Relaxed structures from a DFT study of the reaction O-GeMe3* + H → O-GeMe2* + CH4 (ligand's removal by a hydrogen atom; following O-H* + GeMe4 → O-GeMe3* + CH4; the grafted Ge is bonded to one O of the surface) on α-cristobalite SiO2(101) with 4.9 single silanols per nm²

They can include metastable forms, forms that only their symmetry keeps from distorting, and reference structures, such as a clean host or a free molecule. Many lattices were held, and may come from another functional. Learned potentials proposed many of the starting structures, and made any amorphous part.

A slab (3 C, 1 Ge, 25 H, 64 O and 32 Si atoms, net moment 1 μB), relaxed in r2SCAN+rVV10 with the first 40 atoms held:
125
Lattice="12.8567 0 0 -2.0524 12.6918 0 0 0 27.5" pbc="T T F"
H 7.08 2.814 6
H 3.353 5.987 6
H -0.375 9.16 6
H 8.755 12.333 6
H 1.73 0.184 6.474
H 10.859 3.357 6.474
H 7.132 6.53 6.474
H 3.405 9.703 6.474
O 5.86 1.102 7.332
O 2.133 4.275 7.332
O 11.262 7.448 7.332
O 7.535 10.621 7.332
Si 6.589 2.542 7.355
Si 2.862 5.715 7.355
Si -0.866 8.888 7.355
Si 8.264 12.061 7.355
Si 2.254 0.294 7.843
O 9.266 0.518 7.774
Si 11.383 3.467 7.843
O 5.539 3.691 7.774
Si 7.656 6.64 7.843
O 1.812 6.864 7.774
Si 3.929 9.813 7.843
O 10.942 10.037 7.774
O 0 2.816 7.898
O 9.129 5.989 7.898
O 5.402 9.162 7.898
O 1.675 12.335 7.898
Si 5.232 0.017 8.345
O 2.383 1.84 8.29
Si 1.505 3.19 8.345
O 11.512 5.013 8.29
Si 10.634 6.363 8.345
O 7.785 8.186 8.29
Si 6.907 9.536 8.345
O 4.058 11.358 8.29
O 7.806 2.577 8.414
O 4.078 5.75 8.414
O 0.351 8.923 8.414
O 9.48 12.096 8.414
Si 10.775 11.238 8.848
Si 9.108 1.72 8.854
O 10.409 2.677 8.865
Si 5.378 4.892 8.857
O 6.681 5.847 8.866
Si 1.65 8.068 8.857
O 2.957 9.018 8.867
O -0.773 12.187 8.869
O 5.268 0.62 9.841
O 1.535 3.83 9.825
O 10.671 7.007 9.821
O 6.928 10.171 9.827
O 10.513 10.664 10.334
O 8.936 1.156 10.357
O 5.182 4.331 10.362
O 1.444 7.521 10.367
O 0.118 2.12 11.228
O 9.196 5.331 11.203
O 5.469 8.506 11.242
Si 4.617 0.372 11.294
Si 0.874 3.553 11.264
Si 9.987 6.744 11.252
Si 6.259 9.924 11.27
O 1.758 11.659 11.292
O 3.604 1.598 11.595
O -0.168 4.74 11.605
O 8.965 7.944 11.588
O 5.251 11.136 11.61
Si 9.408 1.374 11.893
Si 5.651 4.532 11.902
Si 1.905 7.704 11.91
Si 11.037 10.832 11.853
O -0.354 10.181 11.982
O 7.131 3.934 12.138
O 3.385 7.103 12.132
O 10.881 0.767 12.152
O 9.519 2.941 12.273
O 5.753 6.095 12.301
O -1.675 12.388 12.272
O 5.768 0.391 12.429
Si 12.439 1.098 12.377
O 2.034 3.58 12.392
Si 8.678 4.314 12.364
O 11.141 6.743 12.387
Si 4.928 7.481 12.382
O 1.992 9.249 12.378
O 7.421 9.924 12.396
Si 1.146 10.637 12.397
Si 3.356 2.711 12.744
Si -0.401 5.869 12.743
Si 8.736 9.053 12.747
O 8.351 0.602 12.833
O 4.613 3.726 12.849
O 0.871 6.865 12.837
O 10.008 10.053 12.835
Si 5.064 12.25 12.782
O -0.157 1.789 13.834
O 8.905 5.04 13.811
O 5.113 8.192 13.841
O 1.21 11.364 13.831
H 0.769 1.791 14.124
O 3.007 1.954 14.148
H 3.31 1.037 14.215
H 9.807 4.984 14.16
O -0.751 5.152 14.165
H 8.685 7.386 14.237
H 6.016 8.211 14.19
O 8.418 8.312 14.162
H 4.787 10.585 14.235
O 4.946 11.537 14.229
H -0.412 4.258 14.301
H 0.006 8.426 14.659
H -1.331 9.584 14.837
C -0.404 9.222 15.283
H 2.985 9.251 15.45
Ge 0.887 10.654 15.49
H -0.729 12.534 15.983
C 2.601 10.019 16.126
H 3.315 10.841 16.179
H -0.629 8.806 16.268
H 2.954 0.28 16.547
C 0.174 12.162 16.473
H 2.488 9.578 17.12
H -0.092 11.846 17.485
H 5.334 3.51 19.227

A slab (2 C, 1 Ge, 21 H, 64 O and 32 Si atoms, net moment 1 μB), relaxed in r2SCAN+rVV10 with the first 40 atoms held:
120
Lattice="12.8567 0 0 -2.0524 12.6918 0 0 0 27.5" pbc="T T F"
H 7.08 2.814 6
H 3.353 5.987 6
H -0.375 9.16 6
H 8.755 12.333 6
H 1.73 0.184 6.474
H 10.859 3.357 6.474
H 7.132 6.53 6.474
H 3.405 9.703 6.474
O 5.86 1.102 7.332
O 2.133 4.275 7.332
O 11.262 7.448 7.332
O 7.535 10.621 7.332
Si 6.589 2.542 7.355
Si 2.862 5.715 7.355
Si -0.866 8.888 7.355
Si 8.264 12.061 7.355
Si 2.254 0.294 7.843
O 9.266 0.518 7.774
Si 11.383 3.467 7.843
O 5.539 3.691 7.774
Si 7.656 6.64 7.843
O 1.812 6.864 7.774
Si 3.929 9.813 7.843
O 10.942 10.037 7.774
O 0 2.816 7.898
O 9.129 5.989 7.898
O 5.402 9.162 7.898
O 1.675 12.335 7.898
Si 5.232 0.017 8.345
O 2.383 1.84 8.29
Si 1.505 3.19 8.345
O 11.512 5.013 8.29
Si 10.634 6.363 8.345
O 7.785 8.186 8.29
Si 6.907 9.536 8.345
O 4.058 11.358 8.29
O 7.806 2.577 8.414
O 4.078 5.75 8.414
O 0.351 8.923 8.414
O 9.48 12.096 8.414
Si 10.775 11.238 8.85
Si 9.108 1.72 8.853
O 10.409 2.677 8.865
Si 5.378 4.893 8.856
O 6.681 5.847 8.866
Si 1.65 8.066 8.855
O 2.954 9.019 8.867
O -0.774 12.188 8.868
O 5.269 0.632 9.836
O 1.533 3.825 9.828
O 10.67 7.01 9.82
O 6.92 10.175 9.826
O 10.523 10.662 10.337
O 8.937 1.153 10.355
O 5.187 4.325 10.358
O 1.446 7.504 10.358
O 0.113 2.123 11.237
O 9.197 5.335 11.202
Si 4.611 0.382 11.285
Si 0.874 3.554 11.27
Si 9.987 6.749 11.25
O 5.475 8.513 11.251
Si 6.262 9.932 11.277
O 1.746 11.672 11.261
O 3.6 1.607 11.596
O -0.162 4.746 11.613
O 8.966 7.95 11.588
O 5.252 11.139 11.63
Si 9.409 1.374 11.891
Si 5.661 4.533 11.895
Si 1.917 7.696 11.896
Si 11.043 10.832 11.859
O -0.345 10.185 11.997
O 7.139 3.93 12.134
O 3.393 7.089 12.123
O 10.879 0.759 12.151
O 9.53 2.943 12.263
O 5.768 6.097 12.284
O 2.016 9.251 12.327
O -1.671 12.388 12.273
O 5.756 0.39 12.425
Si 12.435 1.095 12.381
O 2.033 3.58 12.4
Si 8.685 4.313 12.36
O 11.143 6.751 12.384
Si 4.934 7.478 12.384
O 7.435 9.939 12.391
Si 1.167 10.633 12.365
Si 3.361 2.72 12.746
Si -0.397 5.882 12.743
Si 8.741 9.059 12.749
O 8.345 0.615 12.832
O 4.618 3.734 12.843
O 0.873 6.882 12.834
O 10.022 10.048 12.843
Si 5.059 12.263 12.791
O -0.166 1.777 13.843
O 8.916 5.034 13.808
O 5.106 8.17 13.848
O 1.282 11.343 13.811
H 0.758 1.769 14.137
O 3.023 1.973 14.158
H 9.821 4.981 14.151
O -0.754 5.179 14.17
H 8.679 7.392 14.239
H 6.008 8.232 14.191
O 8.413 8.317 14.16
H 3.391 1.085 14.264
H -0.383 4.305 14.336
H 4.637 10.674 14.302
O 4.946 11.586 14.255
H -0.138 8.547 14.636
H -1.165 9.899 15.179
C -0.273 9.308 15.406
Ge 1.274 10.517 15.442
H -0.389 8.823 16.376
H 0.134 12.553 16.404
H 3.959 0.041 16.531
C 1.07 12.043 16.65
H 1.034 11.703 17.686

A slab (2 C, 1 Ge, 21 H, 64 O and 32 Si atoms, net moment 1 μB), relaxed in r2SCAN+rVV10 with the first 40 atoms held:
120
Lattice="12.8567 0 0 -2.0524 12.6918 0 0 0 27.5" pbc="T T F"
H 7.08 2.814 6
H 3.353 5.987 6
H -0.375 9.16 6
H 8.755 12.333 6
H 1.73 0.184 6.474
H 10.859 3.357 6.474
H 7.132 6.53 6.474
H 3.405 9.703 6.474
O 5.86 1.102 7.332
O 2.133 4.275 7.332
O 11.262 7.448 7.332
O 7.535 10.621 7.332
Si 6.589 2.542 7.355
Si 2.862 5.715 7.355
Si -0.866 8.888 7.355
Si 8.264 12.061 7.355
Si 2.254 0.294 7.843
O 9.266 0.518 7.774
Si 11.383 3.467 7.843
O 5.539 3.691 7.774
Si 7.656 6.64 7.843
O 1.812 6.864 7.774
Si 3.929 9.813 7.843
O 10.942 10.037 7.774
O 0 2.816 7.898
O 9.129 5.989 7.898
O 5.402 9.162 7.898
O 1.675 12.335 7.898
Si 5.232 0.017 8.345
O 2.383 1.84 8.29
Si 1.505 3.19 8.345
O 11.512 5.013 8.29
Si 10.634 6.363 8.345
O 7.785 8.186 8.29
Si 6.907 9.536 8.345
O 4.058 11.358 8.29
O 7.806 2.577 8.414
O 4.078 5.75 8.414
O 0.351 8.923 8.414
O 9.48 12.096 8.414
Si 10.775 11.238 8.849
Si 9.108 1.72 8.854
O 10.409 2.677 8.865
Si 5.378 4.892 8.856
O 6.681 5.847 8.866
Si 1.65 8.066 8.855
O 2.955 9.018 8.867
O -0.773 12.188 8.868
O 5.271 0.632 9.835
O 1.533 3.827 9.827
O 10.672 7.009 9.82
O 6.918 10.172 9.828
O 10.52 10.663 10.336
O 8.936 1.153 10.356
O 5.185 4.324 10.358
O 1.442 7.507 10.358
O 0.119 2.119 11.234
O 9.203 5.329 11.201
Si 4.616 0.377 11.285
Si 0.876 3.551 11.269
Si 9.99 6.744 11.251
O 5.48 8.506 11.258
Si 6.265 9.926 11.281
O 1.759 11.662 11.257
O 3.598 1.594 11.599
O -0.163 4.739 11.616
O 8.968 7.943 11.589
O 5.252 11.13 11.638
Si 9.411 1.371 11.891
Si 5.662 4.526 11.895
Si 1.917 7.693 11.896
Si 11.045 10.83 11.855
O -0.341 10.183 11.985
O 10.882 0.756 12.147
O 7.141 3.924 12.129
O 3.393 7.083 12.113
O 9.531 2.939 12.267
O 5.766 6.089 12.289
O 2.015 9.246 12.337
O -1.668 12.385 12.273
O 5.761 0.388 12.424
Si 12.439 1.092 12.379
O 2.038 3.579 12.396
Si 8.686 4.309 12.358
O 11.147 6.746 12.385
Si 4.933 7.47 12.386
O 7.44 9.933 12.392
Si 1.169 10.63 12.361
Si 3.361 2.713 12.746
Si -0.395 5.877 12.745
O 8.35 0.608 12.833
O 4.622 3.721 12.842
O 0.877 6.873 12.834
Si 8.747 9.053 12.75
O 10.027 10.043 12.84
Si 5.062 12.259 12.795
O -0.163 1.776 13.84
O 8.911 5.033 13.807
O 1.271 11.353 13.802
O 5.09 8.156 13.854
H 0.762 1.775 14.132
O 3.015 1.968 14.157
H 9.814 4.98 14.154
O -0.751 5.177 14.174
H 8.678 7.383 14.235
H 5.99 8.227 14.201
O 8.427 8.314 14.164
H 3.367 1.074 14.256
H -0.38 4.302 14.341
H 4.608 10.689 14.318
O 4.952 11.587 14.262
H 0.008 8.458 14.682
H -1.137 9.773 15.055
C -0.228 9.258 15.383
Ge 1.23 10.567 15.452
H -0.103 12.544 16.266
H -0.385 8.833 16.375
H 3.685 0.14 16.576
C 0.832 12.092 16.61
H 0.709 11.75 17.639

A slab (2 C, 1 Ge, 21 H, 64 O and 32 Si atoms, net moment 1 μB), relaxed in r2SCAN+rVV10 with the first 40 atoms held:
120
Lattice="12.8567 0 0 -2.0524 12.6918 0 0 0 27.5" pbc="T T F"
H 7.08 2.814 6
H 3.353 5.987 6
H -0.375 9.16 6
H 8.755 12.333 6
H 1.73 0.184 6.474
H 10.859 3.357 6.474
H 7.132 6.53 6.474
H 3.405 9.703 6.474
O 5.86 1.102 7.332
O 2.133 4.275 7.332
O 11.262 7.448 7.332
O 7.535 10.621 7.332
Si 6.589 2.542 7.355
Si 2.862 5.715 7.355
Si -0.866 8.888 7.355
Si 8.264 12.061 7.355
Si 2.254 0.294 7.843
O 9.266 0.518 7.774
Si 11.383 3.467 7.843
O 5.539 3.691 7.774
Si 7.656 6.64 7.843
O 1.812 6.864 7.774
Si 3.929 9.813 7.843
O 10.942 10.037 7.774
O 0 2.816 7.898
O 9.129 5.989 7.898
O 5.402 9.162 7.898
O 1.675 12.335 7.898
Si 5.232 0.017 8.345
O 2.383 1.84 8.29
Si 1.505 3.19 8.345
O 11.512 5.013 8.29
Si 10.634 6.363 8.345
O 7.785 8.186 8.29
Si 6.907 9.536 8.345
O 4.058 11.358 8.29
O 7.806 2.577 8.414
O 4.078 5.75 8.414
O 0.351 8.923 8.414
O 9.48 12.096 8.414
Si 10.775 11.238 8.849
Si 9.108 1.72 8.853
O 10.409 2.677 8.865
Si 5.378 4.893 8.855
O 6.681 5.848 8.866
Si 1.649 8.067 8.856
O 2.956 9.018 8.867
O -0.773 12.188 8.868
O 5.261 0.622 9.841
O 1.536 3.83 9.825
O 10.673 7.01 9.82
O 6.928 10.172 9.826
O 10.523 10.665 10.336
O 8.93 1.155 10.355
O 5.186 4.33 10.36
O 1.442 7.513 10.363
O 0.124 2.118 11.228
O 9.21 5.326 11.2
O 5.469 8.506 11.238
Si 4.617 0.374 11.3
Si 0.879 3.552 11.266
Si 9.994 6.743 11.252
Si 6.261 9.923 11.27
O 1.761 11.66 11.294
O 3.605 1.596 11.619
O -0.163 4.739 11.608
O 8.967 7.939 11.59
O 5.253 11.133 11.616
Si 9.412 1.37 11.888
Si 5.663 4.533 11.896
Si 1.91 7.696 11.903
Si 11.042 10.834 11.858
O -0.348 10.183 11.998
O 10.885 0.758 12.133
O 7.142 3.934 12.13
O 3.389 7.09 12.12
O 9.528 2.936 12.271
O 5.765 6.098 12.292
O -1.671 12.388 12.28
O 5.774 0.392 12.428
Si 12.44 1.097 12.375
O 2.039 3.584 12.392
Si 8.689 4.31 12.36
O 11.149 6.746 12.386
Si 4.93 7.477 12.374
O 2.003 9.242 12.361
O 7.424 9.919 12.395
Si 1.159 10.63 12.397
Si -0.396 5.869 12.745
Si 8.74 9.051 12.748
O 8.359 0.599 12.832
Si 3.362 2.723 12.755
O 4.625 3.731 12.845
O 0.875 6.867 12.84
O 10.011 10.051 12.834
Si 5.07 12.251 12.784
O -0.174 1.794 13.832
O 8.914 5.036 13.807
O 5.104 8.184 13.836
O 1.26 11.333 13.841
H 0.737 1.755 14.161
O 3.01 2.007 14.177
H 9.817 4.981 14.155
O -0.751 5.155 14.167
H 8.693 7.389 14.244
H 6.005 8.21 14.188
O 8.424 8.313 14.164
H 4.764 10.598 14.242
O 4.953 11.544 14.234
H 3.418 1.148 14.341
H -0.409 4.263 14.307
H -0.116 8.572 14.576
H -1.408 9.732 14.976
H 2.968 9.214 15.31
C -0.465 9.304 15.312
Ge 0.928 10.668 15.513
C 2.636 9.908 16.091
H 3.384 10.688 16.229
H -0.612 8.806 16.273
H 2.495 9.361 17.025
